Simulation summary

MnFeRuSi (space group F-43m) was studied in r2SCAN, where its states at the Fermi level per eV per atom of its element (Mn 3d) equals 0.48, its states at the Fermi level per eV per atom of its element (Fe 3d) equals 1.00, its states at the Fermi level per eV per atom of its element (Ru 4d) equals 0.50 and its states at the Fermi level per eV per atom of its element (Si 3p) equals 0.12.
Within r2SCAN, cubic B12Sc is found to have a states at the Fermi level per eV per atom of its element (Sc 3d) of 0.31 and a states at the Fermi level per eV per atom of its element (B 2p) of 0.056.